Calculated properties

- adsorbate-free Co(0001), surface Co atom (bonded to 9 Co, and to C of the adsorbate; 0.1 Å above the adsorbate-free surface's top heavy atom; one of 3 alike) beside the adsorbed product of the step GaMe3 → GaMe2* + Me*, surface concentration Γ = 1.19 nm⁻²: RPBE ΔSCF on r2SCAN+rVV10 geometries (remark: its lab check passed, but had no case like this; its calibration, in a metal, may not carry over; the product may have lower forms; about the mean of a spin-split line) core-level Co 2p3/2 binding energy (from the Fermi level, calibrated to one measured line) 778.16 eV
- the aqueous cleavage of the Si-C bond of SiF3-CH=CH2 (a cluster model of a low-k film, as made or after a plasma) by acid hydrolysis with H3O⁺, 3 further explicit waters, etchant at 1 mol/L, associative path: PBE0-D3(BJ)/SMD//B3LYP-D4 (remark: this method missed its lab check; the change with temperature is unreliable; probably too high, as the hydronium must stay beside the bond) log10 of the Eyring rate per bond in s⁻¹ (80 °C, 1 mol/L of etchant) -9.7, log10 of the Eyring rate per bond in s⁻¹ (160 °C, 1 mol/L of etchant) -7.5
- amorphous Ga-Zn mixed oxide with a molar Ga-to-Zn ratio of 5:1, O atom (bonded to 3 Ga; 2.89 Å from the defect) (the higher in coupling of 2 such) at interstitial H (charge -1; as a hydroxyl; nearest metals Ga at 2.3 Å, Zn at 2.4 Å, Ga at 2.6 Å, Ga at 3.1 Å and Zn at 3.2 Å): DFT-r2SCAN (remark: such values missed their lab check; a learned potential made the glass; metals trap two of the electrons) quadrupole coupling C_Q of ¹⁷O 5.65 MHz, field-gradient asymmetry η 0.62
- aluminum nitride, substitutional Ti impurity at the Al site, M_tot = 0 μ_B at q = +1, M_tot = 1 μ_B at q = 0: HISS (remark: such values missed their lab check) vertical emission energy if radiative (electron capture at charge +1) 1.98 eV, vertical photoionization energy (electron release from charge 0) 3.90 eV, vertical emission energy if radiative (hole capture at charge 0) 2.72 eV, vertical photoionization energy (hole release from charge +1) 4.64 eV
- single indium atom on the (110) face of aluminum: transition-state theory on RPBE with r2SCAN+rVV10's prefactor (remark: the same calculation in r2SCAN+rVV10 missed its lab check on barriers) rate per path of hopping in the easiest direction (25 °C) 3.2e+06 s⁻¹, rate per path of hopping in the easiest direction (100 °C) 4.5e+07 s⁻¹, rate per path of hopping in the easiest direction (250 °C) 9.5e+08 s⁻¹, rate per path of hopping in the easiest direction (400 °C) 5.1e+09 s⁻¹
- InGaZnO4 with an amorphous structure, Ga atom (neighbours O at 1.81, 1.88, 1.90 and 2.16 Å; nearest metal Zn at 2.98 Å; 2.13 Å from the defect) at an O vacancy with one H 3.5 Å away (charge 0; as H on metal; the missing O was bonded to 1 In, 1 Ga and 2 Zn; the metals nearest to the vacant site are Zn at 1.6 Å, Ga at 2.1 Å, Zn at 2.2 Å, Zn at 2.2 Å and Zn at 3.6 Å): LAK on r2SCAN geometries (remark: a learned potential made the glass; this form is never the stable one in HSE06) net s spin on the atom (in its PAW sphere) 0.010 electrons, net p spin on the atom (in its PAW sphere) 0.040 electrons, net d spin on the atom (in its PAW sphere) 0.014 electrons
- interstitial Pb in a-SiCN:H with 39 at.% H, charge state 0, averaged over cells: DFT-r2SCAN (remark: the glass is a bond-switching model) strain energy of the glass (at the transition state of migration) 4.57 eV
- Ni2Al3 (space group P-3m1), Pt migration by the vacancy mechanism, on Ni's site, paired with a vacancy of Ni, rich limits set by the pure elements or spontaneous vacancies, ignoring other compounds: optB86b-vdW on r2SCAN geometries (remark: the same calculation in r2SCAN missed its lab check; diffusion in real samples may be far faster) activation energy of diffusion with equilibrium vacancies (Ni-rich) 4.43 eV, activation energy of diffusion with equilibrium vacancies (Al-rich) 2.89 eV